DFT results

Q: What does PBE give for Ag2 Al8 Pt1 Ru1 [C2, No. 5]?
A: The mean distance from the Ag site to its 10 nearest neighbours is 2.676 Å.